Calculated properties

- zinc-blende AlAs (F-43m), Ge migration by the interstitial mechanism, path: the lowest for long-range travel, charge +2: GGA-PBEsol (remark: not checked against measurements) activation energy for migration 1.55 eV, migration volume ΔV_m = ∂E_m/∂P 7.1 Å3, strain derivative of the migration barrier for biaxial strain in the (001) plane (tensile positive) -32 meV/%, lower limit over orientations of the slope of hopping barrier versus tensile strain, uniaxial loading along [110] -49 meV/%, maximum strain derivative of the migration barrier over orientations, uniaxial stress along [110] (tensile strain positive) 18 meV/%
- fcc gold, Au-vacancy-assisted migration of Au-site Nb, path: the lowest for long-range travel: r²SCAN activation energy for migration 1.44 eV